With DFT-PBEsol, we obtain for an Mo adatom on Mo(100) (remark: probably depends on the cell's size) a distance to the nearest Mo atom (at its lowest site) of 2.51 Å, a height above the clean surface's outermost atom (at its lowest site) of 1.40 Å, a Bader charge (at its lowest site) of -0.25 e and a magnitude of its Hirshfeld spin moment (at its lowest site) of 0.00 μB.